Simulation summary

B1 manganous oxide, (001) slab, 8.7-Å-thick slab / optB88-vdW (remark: not the ground state) / DOS within ~0.2 eV of EF: 0.324 states/eV per atom / near-EF spin polarization: 23.09 % / highest spin moment of any atom: 4.553 μ_B
AuCuFe2Bi2 (P-4m2, No. 115) / AM05 / DOS within ~0.2 eV of EF: 0.986 states/eV per atom / near-EF spin polarization: -56.30 % / highest spin moment of any atom: 2.590 μ_B
WC-type niobium(III) nitride (P-6m2, No. 187), (11-20) slab, 5.8-Å-thick slab / DFT (LDA) / DOS within ~0.2 eV of EF: 0.589 states/eV per atom
CoNiGeSi (P21, No. 4), (100) slab, 4.6-Å-thick slab / DFT (PBE) / DOS within ~0.2 eV of EF: 0.674 states/eV per atom
beta-tantalum heminitride, (10-10) slab, 13.7-Å-thick slab / DFT (PBEsol) / DOS within ~0.2 eV of EF: 0.567 states/eV per atom
TaMoN2, (10-10) film, roughly 7 angstroms thick / LDA (VWN) / DOS within ~0.2 eV of EF: 0.447 states/eV per atom
TiNbRu2 (P4/mmm, No. 123) / DFT (PBE) / DOS within ~0.2 eV of EF: 0.797 states/eV per atom / average vF: 3.377 10⁵ m/s / modulus of rigidity (Hill average): 85.25 GPa / Young's modulus (Voigt–Reuss–Hill average): 227.2 GPa / C11: 354.2 GPa / C12: 147.0 GPa
Pt3Hg (Pm-3m, No. 221), (111) slab, 9.3-Å-thick slab / DFT (r2SCAN) / DOS within ~0.2 eV of EF: 1.019 states/eV per atom
HfNiSi2 (Pmn21, No. 31), (100) slab, 3.8-Å-thick slab / DFT (PBEsol) / DOS within ~0.2 eV of EF: 0.410 states/eV per atom
PtAl4 (I4/m), (110) surface, 4.4 Å film / DFT (PBEsol) / DOS within ~0.2 eV of EF: 0.571 states/eV per atom
NiFe, (110) film, about 10 Å thick, with Ru for the outermost Fe / DFT (PBE) / DOS within ~0.2 eV of EF: 1.138 states/eV per atom / near-EF spin polarization: 5.07 % / highest spin moment of any atom: 2.539 μ_B
PbSiCSn (Pmm2, No. 25) / vdW-DF-cx / DOS within ~0.2 eV of EF: 0.295 states/eV per atom
RuCuAl4 (R-3m, No. 166), (11-20) slab, 8.2-Å-thick slab / DFT (PBE) / DOS within ~0.2 eV of EF: 0.471 states/eV per atom
Ti4CN3 (P4/mmm, No. 123), (110) slab, 8.5-Å-thick slab / DFT (PBEsol) / DOS within ~0.2 eV of EF: 0.369 states/eV per atom
MoP2 (C2/m), (100) surface, 11.1 Å film / DFT (r2SCAN) / DOS within ~0.2 eV of EF: 0.329 states/eV per atom
CrNbSe4 (P2/m, No. 10) / DFT (PBE) / DOS within ~0.2 eV of EF: 0.390 states/eV per atom / near-EF spin polarization: 12.91 % / highest spin moment of any atom: 2.963 μ_B
Sn2GeSi (Cm), (010) surface, 5.5 Å film / r²SCAN+rVV10 (remark: doubtful) / DOS within ~0.2 eV of EF: 0.507 states/eV per atom
TaSi2 (Fddd), (001) surface, 13.0 Å film / DFT (PBE) / DOS within ~0.2 eV of EF: 0.615 states/eV per atom
WTe2 (tungsten(IV) telluride) (Pmn21, No. 31), sheet, 3-layer / DFT (PBE) / DOS within ~0.2 eV of EF: 0.203 states/eV per atom
Ta2WMo2 (Fmmm) / DFT (r2SCAN) / DOS within ~0.2 eV of EF: 0.539 states/eV per atom
ZrPtSi2 (Pmc21), (010) surface, 13.8 Å film / DFT (PBEsol) / DOS within ~0.2 eV of EF: 0.673 states/eV per atom
HfTiSe4 (C2/m, No. 12), sheet, 3-layer / rVV10 / DOS within ~0.2 eV of EF: 0.194 states/eV per atom
TaAsCl (R3m, No. 160) / DFT (r2SCAN) / DOS within ~0.2 eV of EF: 0.467 states/eV per atom / average vF: 4.106 10⁵ m/s
FeB-type MnB (Pnma), (001) surface, 6.1 Å film / DFT (LDA) / DOS within ~0.2 eV of EF: 0.749 states/eV per atom / near-EF spin polarization: 24.02 % / highest spin moment of any atom: 2.712 μ_B
CsCl-type MgRh (Pm-3m) / DFT (LDA) (remark: doubtful) / DOS within ~0.2 eV of EF: 0.668 states/eV per atom
FeB-type TiSi (Pnma), (100) surface, 9.8 Å film / DFT (LDA) / DOS within ~0.2 eV of EF: 0.612 states/eV per atom
AuCuSn2 (P-3m1, No. 164), (10-10) slab, 14.7-Å-thick slab / DFT (PBEsol) (remark: doubtful) / DOS within ~0.2 eV of EF: 0.392 states/eV per atom
AlSb (aluminium antimonide) (Cmcm, No. 63), (100) slab, 10.9-Å-thick slab / DFT (r2SCAN) (remark: doubtful) / DOS within ~0.2 eV of EF: 0.450 states/eV per atom
RuNiGe2 (P21, No. 4), (001) slab, 14.2-Å-thick slab / DFT (PBEsol) / DOS within ~0.2 eV of EF: 0.536 states/eV per atom
fluorite-type CoSi2 (Fm-3m), (111) surface, 18.4 Å film / DFT (PBEsol) / DOS within ~0.2 eV of EF: 0.476 states/eV per atom
Ni2Ag3, (100) film, about 8 Å thick, with Cu for the outermost Ag / DFT (PBE) (remark: doubtful) / DOS within ~0.2 eV of EF: 0.904 states/eV per atom / near-EF spin polarization: -40.47 %
Ga2CO (R3m, No. 160) / WC / DOS within ~0.2 eV of EF: 0.126 states/eV per atom